Calculated properties

* uncharged aqueous species [CrCl(OH)2(H2O)3], octahedral, quartet: ωB97M-V/SMD//B3LYP-D4 with 12 explicit outer waters total IAO charge on the outer water molecules 0.03 e
* hydroxylated monoclinic HfO2(-111) slab carrying 2.3 bridging and 2.3 terminal OH groups per square nanometer, band of the antisymmetric Hf-O stretch of O bonded to two Hf (mixed with the skeletal bend at Hf bonded to seven O; one mode per cell) at the reacting site after the step O-H* + Hf(OMe)4 → O-Hf(OMe)3* + MeOH, 1.3 nm² cell: PBEsol (remark: the product may have lower forms) mean length of the bonds involved in the stretch 1.937 Å
* amorphous SiO2 with 4.1 OH per nm², HfCl4 adsorbed on a full inhibitor layer of 2,2,6,6-tetramethyl-3,5-heptanedione (enol) (bound by Hthd + OH* → C11H19O2* + H2O; 1.4 per nm²), less one molecule per cell,, 1.45 nm² cell, gas at 10 Pa: transition-state theory on HSE06-D3(BJ)//r2SCAN+rVV10 (remark: not checked against measurements; one patch of a glass that a learned potential made; the slab has a lower form; with estimated vibrations) log10 of the equilibrium fractional coverage by the intact molecule at 250 °C, ignoring reactions 0.0
* beta-Ga2O3 (C2/m), N on O's site, threefold (two tetrahedral Ga neighbors) O site, charge +1, N relaxed off the site, no free-carrier scattering, averaged over directions: PBEsol (partly with r2SCAN force constants) + T-matrix and Boltzmann transport (remark: the same calculation in r2SCAN missed its lab check on dopants that give free carriers; the defect's scattering is probably a little low) lattice thermal conductivity at 300 K for a defect concentration of 1 × 10¹⁷ cm⁻³ 17.0 W m⁻¹ K⁻¹, lattice thermal conductivity at 300 K for a defect concentration of 1 × 10¹⁸ cm⁻³ 16.9 W m⁻¹ K⁻¹, κ_lat(300 K) at a defect concentration of 1×10¹⁹ cm⁻³ 16.7 W m⁻¹ K⁻¹, k_ph (300 K, defect conc. 1e20 cm⁻³) 15.2 W m⁻¹ K⁻¹, phonon thermal conductivity at 300 K and a defect density of 1 × 10²¹ cm⁻³ 10.2 W m⁻¹ K⁻¹
* gas-phase reaction Nb(NtBu)(NEt2)3 → Nb(NtBu)H(NEt2)2 + EtN=CHMe: PBE0-D3(BJ) (remark: not checked against measurements) reaction enthalpy at 298 K 169.4 kJ/mol, ΔS_rxn at 298 K and 1 bar 196 J/(mol K)
* amorphous phase of In-Ga-Zn-O with 1:3:6 cation stoichiometry, Zn atom (neighbours O at 1.87, 1.91, 1.93 and 2.24 Å; nearest metal Zn at 2.94 Å; 4.67 Å from the defect) at an O vacancy (charge +1; the missing O was bonded to 2 Ga and 2 Zn; nearest metals Ga at 1.8 Å, Zn at 2.2 Å, Zn at 2.4 Å, Ga at 3.0 Å and Zn at 3.1 Å): r²SCAN (remark: not checked against measurements; a learned potential made the glass; it may ionize in a larger cell; the isotropic part lacks core polarization; this form is never the stable one in HSE06) ⁶⁷Zn isotropic hf coupling 35.3 MHz, principal ⁶⁷Zn hyperfine coupling constant of smallest magnitude 34.3 MHz, intermediate-magnitude ⁶⁷Zn A-tensor principal component 34.7 MHz, ⁶⁷Zn hyperfine principal value (largest in magnitude) 37.0 MHz
* GaN, Mn_Ga, charge -1, spin 5/2, about C3v symmetry, nucleus: Mn with 4 N at 2.07 to 2.08 Å, part of the defect and with the most spin: DD-PBE0 on HSE06 geometries spin-up minus spin-down electron count in the atom's Voronoi cell 4.524 electrons
* bixbyite In2O3, Re_In, on the 24d site with 6 O neighbours at a mean 2.19 Å: DD-RSH-CAM (remark: a lower state may be missing) emission FWHM at 300 K for hole capture in charge state +2 0.72 eV
* aqueous oxidation of the Si-Si bond of SiH2(OH)-SiH2BH3⁻ (a cluster model of boron-doped silicon) by H2O2, 3 further explicit waters, etchant at 1 mol/L, multistep oxidation: r2SCAN-D4/SMD//B3LYP-D4 (remark: this method missed its lab check) Gibbs energy change ΔG for forming the prereaction complex from the separated reactants at 25 °C 13.6 kJ/mol, free energy of TS1 with respect to the isolated reactants at 25 °C (Si–O formation with 3 H transfers) 88.8 kJ/mol, G(adduct intermediate) − G(separated reactants) at 25 °C 81.5 kJ/mol, Gibbs free energy of TS2 (Si–O bond formation, Si–Si and O–O bond cleavage, 3 H transfers) relative to the separated reactants at 25 °C 74.8 kJ/mol, relative free energy of the product complex (PC) at 25 °C, with the sum of the isolated reactants set to zero -510.6 kJ/mol
* two-monolayer pseudomorphic Ta film on Mo(110): PBEsol (remark: the added element's arrangement is assumed) E_vac − E_F 5.06 eV
* Mg-substituted ZnO in the layered hexagonal phase, kept flat, with Mg at 66.7% cation-site occupancy, clamped to the wurtzite phase's (0001) plane at -1% biaxial strain, one quasi-random Mg32Zn16O48 cell: r²SCAN (remark: not checked against measurements) lattice parameter a 3.230 Å, unit-cell edge c 4.569 Å
* reaction Rh(cod)* → Rh* + cod* on Rh(211), cod: 1,5-cyclooctadiene: r2SCAN+rVV10//rev-vdW-DF2 (remark: this method puts whole depositions too far uphill; the slab's lower magnetic state isn't used) reaction energy E_rxn, non-interacting separate adsorbates 0.16 eV
* the gas-phase reaction MoCl5 + SiH(OSiH3)3 → MoHCl4 + SiCl(OSiH3)3, second reactant: a molecular model of a hydride; surface modeled: silica: r2SCAN-D4//ωB97X-D3(BJ) (remark: not checked against measurements) activation enthalpy ΔH‡ at 298 K for the doublet pathway from isolated reactants 31.2 kJ/mol
* hydroxyl-terminated α-Al2O3(0001) at a bridging OH coverage of 15.3 nm⁻², Al atom (in CH3Al; bonded to C, and to 3 O of the surface) of the adsorbed product of the step O-H* + O-AlMe2* → (O)2AlMe* + CH4 (earlier: AlMe3 monomer binds at O-H and loses Me as CH4), coverage 0.73 per nm²: PBEsol ΔSCF on r2SCAN+rVV10 geometries (remark: its lab check passed, but had no case like this; the product may have lower forms) Al 2p3/2 core-level shift with respect to the substrate line -0.01 eV
* H_O (one H on an O site) in amorphous In-Ga-Zn oxide with In:Ga:Zn = 1:3:2, charge -1, with H bonded to Ga at 1.69 Å, Zn at 1.85 Å, Zn at 1.87 Å, and 2.23 Å from the nearest O: r²SCAN (remark: a learned potential made the glass; this method's wavenumbers just missed their lab check) top harmonic frequency among the H vibrations 1480 cm⁻¹, Q_B(H) -0.47 e
* the reaction MoCl3* → MoCl2* + Cl* on Si-terminated Mo3Si(110): r2SCAN+rVV10//rev-vdW-DF2 (remark: the same calculation in rev-vdW-DF2 missed its lab check; no saddle was found on the path) E_max(proposed path) − E(adsorbed reactant) 0.22 eV
* polar Pca2_1 Hf0.5Zr0.5O2(001) slab between the (110) faces of two tungsten electrodes shorted together, 8 cation planes thick, ordered alloy, bcc W strained to fit the film, abrupt single-domain model, polarization counted from cubic fluorite, with Nb in place of all the outermost cations and 1/2 O added for each outermost cation at its top interface, at the bottom electrode: PBEsol on r2SCAN+rVV10 geometries (remark: the same calculation in r2SCAN+rVV10 missed its lab check; includes any change in the interface's bonding) ΔΦ_B for electrons (P away from electrode − P toward electrode) -0.32 eV
* a-InZnO (In:Zn = 1:5), 11 O atoms (those within 4 Å of the defect) at an O vacancy (charge +2; the missing O was bonded to 4 Zn; nearest metals Zn at 2.0 Å, Zn at 2.4 Å, Zn at 2.4 Å, Zn at 2.5 Å and Zn at 3.2 Å): r²SCAN (remark: not checked against measurements; a learned potential made the glass; includes a lasting rearrangement of the glass; without the cell's charged background, about 0.2 eV higher per unit of positive charge) mean O 1s binding energy shift in the initial-state approximation, relative to the same atoms without the defect 0.36 eV
* nitrogen substituting for oxygen in amorphous gallium zinc oxide with Ga:Zn = 1:5: r²SCAN (remark: a learned potential made the glass; not checked against measurements, and a related check on crystals missed; a single hole may be bound too weakly) standard deviation over sites of the effective correlation energy U 0.47 eV
* RuAl (Pm-3m, no. 221), freestanding 1.12 nm (111) film, 13 atomic layers, both faces Al-terminated, with 6.5 Cl atoms/nm² adsorbed in an ordered layer on the top face, 300 K, current along [1-21]: r²SCAN (remark: not checked against measurements) width-normalised Sharvin conductance G_Sh/W 11.9 G₀/nm, ballistic conductance per unit cross-sectional area 0.822 ×10¹⁵ S/m², conductance per unit cross section relative to bulk in the ballistic limit 0.601, conductivity normalised by its bulk value at the same constant τ 0.322, ballistic conductance normalised by that of the bare film for the same transport direction 1.13
* single copper adatom on the silicon (100)-(2×1) surface with one chlorine atom bonded to every dimer atom, unreacted with the surface: PBEsol (remark: the same calculation in r2SCAN+rVV10 missed its lab check; an atom lies within the surface) E_bind vs. free atom (> 0 if bound) 2.50 eV
* pristine Cu(111), full inhibitor layer of CF3COOH (bound by CF3COOH → C2O2F3* + ½ H2), 1.48 nm² cell, 6.1 molecules per nm²: RPBE//r2SCAN+rVV10 (remark: r2SCAN+rVV10 missed its lab check on layers' densities and losses) total reaction energy of the layer divided by its number of molecules 0.56 eV, reaction energy for reinstating the most weakly bound molecule in the layer 1.10 eV
* polar o-phase (Pca21) ZrO2 (101) film with 6 layers of metal ions and vacuum on both sides, polar axis c, with 1 × (OH⁻ added on the positive face and H⁺ added on the negative face) per 37 Å² cell: r2SCAN+rVV10 (remark: not checked against measurements) average Bader charge on the cations of cation plane 1, counting from the surface with positive polarization charge 2.62 e, average Bader charge on the cations of cation plane 2, counting from the surface with positive polarization charge 2.66 e, average Bader charge on the cations of cation plane 3, counting from the surface with positive polarization charge 2.68 e, average Bader charge on the cations of cation plane 4, counting from the surface with positive polarization charge 2.68 e, average Bader charge on the cations of cation plane 5, counting from the surface with positive polarization charge 2.68 e, average Bader charge on the cations of cation plane 6, counting from the surface with positive polarization charge 2.61 e
* gaseous SiCl2(PMe3)⁺, doublet, cation of: dichloro(trimethylphosphine)silicon: ωB97X-D3(BJ) distance from the silicon centre to a ligand chlorine atom 2.020 Å, Si–P distance 2.271 Å, θ_Cl-Si-Cl 113 degrees, θ(Cl–Si–P) 104 degrees
* CHCHCCH2O/Ru(10-11) adsorption system: r2SCAN+rVV10//rev-vdW-DF2 (remark: the same calculation in rev-vdW-DF2 missed its lab check) formation energy relative to CH4(g), H2O(g) and H2(g) 3.10 eV
* P-for-Sc substitution at the CSL interface of Al3Sc(111) and Ti-terminated TiN(111), substituting for Sc 1.3 Å from the interface plane, one solute atom per 0.87 nm², matched at 1:4 surface cells, rotated by 0°, TiN strained by -3.4% and -3.4%: r²SCAN (remark: not checked against measurements; an idealized interface, with no sites tried inside the TiN) energy of the segregated solute minus that of the solute on a substitutional site in bulk Al3Sc -2.00 eV
* the reaction Al(C2H5)3* + TaCl5* → Al(C2H5)3Cl* + TaCl4* on Al-terminated Al3Ta(110): harmonic transition-state theory on optB88-vdW//rev-vdW-DF2 (remark: the same calculation in rev-vdW-DF2 missed its lab check on barriers; the program warned about an electronic state; close to its periodic image, so may depend on the cell's size; a lower path, on which other bonds change too, may exist; a much lower path may exist; no saddle was found on the path; further bonds break past the saddle) lg(k_f/s⁻¹) at 200 °C, site-normalised, unit coverages -3.0, lg(k_f/s⁻¹) at 300 °C, site-normalised, unit coverages -0.1, lg(k_f/s⁻¹) at 400 °C, site-normalised, unit coverages 2.0, base-10 logarithm of the per-site reverse rate constant in s⁻¹ at 300 °C and unit coverages -8.7
* N(CH3)4⁺-assisted Si–O cleavage by aqueous OH⁻ in the SiF3-OSi(OH)3 model of SiO2, 3 further explicit waters, etchant at 1 mol/L, its parts already together, associative path: ωB97M-V/SMD//B3LYP-D4 (remark: this method missed its lab check) electronic energy change from the isolated reactants to intermediate 3 (adduct) -134.2 kJ/mol, electronic energy of the post-reaction complex with respect to the separated reactants -171.8 kJ/mol
* amorphous phase of In-Ga-Zn-O with 5:1:3 cation stoichiometry, O atom (bonded to 3 In and 1 Zn at 1.95 to 2.31 Å), defect-free, quenched sample 2: HSE06 on r2SCAN geometries (remark: such values missed their lab check; a learned potential made the glass) NQCC C_Q for ¹⁷O 1.83 MHz
* O vacancy near the amorphous HfO2/amorphous In3GaZn2O8 interface, 0.0 Å into the amorphous HfO2 from interface 2, total charge 0, reaction: the O vacancy + H2 → 2 H on its cations: HISS + transition-state theory with a kT/h prefactor (remark: one path at one site in one model; may include a change elsewhere in the stack; not checked against measurements) log10 of the ZPE-corrected reverse rate constant in s⁻¹ at 125 °C -0.9, log10 of the ZPE-corrected reverse rate constant in s⁻¹ at 400 °C 5.0
* Cl2 adsorbed on a bare NiAl(110) slab, coverage 1.08 per nm², reacted: split into 2 × Cl (on Al and Ni), 1 Cl-Cl bond opened: rev-vdW-DF2 shortest adsorbate–surface Cl–Al distance 2.38 Å
* TiN (100), bare, reaction Zr(NMe2)4 → C8H23N4Zr* + H* (by C-H scission, on the surface's metal atoms; Zr(NMe2)4 = tetrakis(dimethylamido)zirconium) at a full inhibitor layer of bis(dimethylamino)dimethylsilane (bound by SiMe2(NMe2)2 → SiC4H12N* + C2H6N*; 1.1 per nm²), less one molecule per cell,, 1.78 nm² cell, gas at 10 Pa: transition-state theory on rev-vdW-DF2//r2SCAN+rVV10 (remark: not checked against measurements; assumes that the H is carried off; its electronic state is in doubt; with estimated vibrations) log₁₀ of the net reaction rate per surface site (s⁻¹) at 150 °C, side reactions ignored -3.4, log₁₀ of the net reaction rate per surface site (s⁻¹) at 250 °C, side reactions ignored -0.3, log₁₀ of the net reaction rate per surface site (s⁻¹) at 350 °C, side reactions ignored 1.8